DFT results

polar o-Hf0.5Zr0.5O2 with 12.5% of the cations replaced by Sc and 3.12% of the O sites left vacant as compensation, (001) film at +2% biaxial strain, one quasi-random Hf14Zr14Sc4O62 cell, uniform polarization reversal with the polar and spacer layers swapping roles
functional: r²SCAN+rVV10
remark: not checked against measurements
barrier height for polarization switching: 29.1 meV per formula unit
ΔE(reversed − initial), same dopant site occupancy: 17.4 meV per formula unit
half the switched polarization along c: 37.3 μC cm⁻²